compound & space group & case & method & remark & result \\
\hline
zinc-blende SiGe & - & Cu interstitial ($\mathrm{Cu_{i}}$), an ordered alloy, charge 0, spin 1/2, about Td symmetry, nucleus: Ge with 4 Si at 2.40 Å, 4.81 Å from the atom with the most spin, mean of 4 alike & PBEsol on HSE06 geometries & probably depends on the cell's size & Voronoi spin population of the atom 0.002 electrons \\
interstitial H in a non-crystalline In-Ga-Zn mixed oxide (In:Ga:Zn = 2:1:1 by moles of metal) & - & mean over sites, Fermi level at the conduction band minimum, against ½H2 & HISS & a learned potential made the glass; not checked against measurements & defect formation energy, q = +1 -0.47 eV; E$_{form}$ at charge -1 (only hydride sites included at charge -1) 0.91 eV \\
adsorbate-free Rh (111) facet & - & S atom (bonded to C, and to Rh of the surface) of intact adsorbed COS, coverage 1.01 per nm² & r2SCAN ΔSCF on r2SCAN+rVV10 geometries & not checked against measurements; at best metastable, as a reacted form is lower & S 2p3/2 core-level shift (CLS) from S bound to C in gas-phase COS after conversion to the vacuum scale by adding the adsorbate-free surface's work function -2.03 eV; initial-state S 2p3/2 chemical shift referenced to C-bonded S in the free COS molecule, after adding the surface's pre-adsorption work function 1.37 eV; final-state component ΔE$_{final}$ of the S 2p3/2 shift from S bonded to C in COS gas, after addition of the work function of the surface without adsorbate -3.40 eV \\
Ta(NH$_3$)Cl$_3$(ads) → Ta(NH$_3$)Cl$_2$(ads) + Cl(ads) on ε-TaN(10$\bar{1}$1) (N termination) & - & - & optB88-vdW//rev-vdW-DF2 & the same calculation in rev-vdW-DF2 missed its lab check & transition-state energy relative to the adsorbed reactant 0.22 eV \\
amorphous indium-gallium oxide (3:1 In:Ga) & - & Ga atom (with a share of the trapped electrons; neighbours O at 1.86, 1.88 and 1.94 Å; nearest metal In at 2.66 Å; 1.47 Å from the defect) at an O vacancy (charge 0; the missing O was bonded to 3 In and 1 Ga; nearest metals Ga at 1.5 Å, In at 1.8 Å, In at 2.4 Å, In at 3.3 Å and Ga at 3.3 Å) & LAK on r2SCAN geometries & such values missed their lab check; a learned potential made the glass & ⁷¹Ga NMR quadrupolar coupling parameter C_Q -19.2 MHz; quadrupolar asymmetry parameter η$_Q$ 0.76 \\
amorphous In-Ga-Zn oxide (In:Ga:Zn = 1:2:1) & - & Ga atom (bonded to 4 O at 1.80 to 1.86 Å), defect-free, quenched sample 2 & LAK on r2SCAN geometries & such values missed their lab check; a learned potential made the glass & ⁷¹Ga NMR quadrupolar coupling parameter C_Q -12.2 MHz \\
Co(CH$_2$CHCH)(CO)$_3$* on Co(0001) & - & - & rev-vdW-DF2 & - & d$_{max}$(C-O) within the adsorbate 1.23 angstrom \\
HfO$_2$ & Pca2$_1$ & N atom occupying an O lattice site ($\mathrm{N_{O}}$), charge +2, spin 1/2, on the O site with 3 Hf at a mean 2.10 Å, about C1 symmetry, nucleus: N with 1 O at 1.39 Å and 2 Hf at 2.10 to 2.20 Å, part of the defect and with the most spin & r2SCAN on HSE06 geometries & the electron may be partly the host's own; in a test radical the isotropic part was over 25% off the all-electron value & ¹⁴N Fermi contact hyperfine constant 53.4 MHz; b(¹⁴N) in A∥ = a + 2b 39.6 MHz \\